Au2CoSn in Fm-3m, #225; optPBE-vdW (remark: not the ground state); formation energy: 0.22 eV/atom
Ag2Al2STe3 in P1, P1 order with 50% unlike pairs; DFT-PBEsol; volume: 27.3 Å³/atom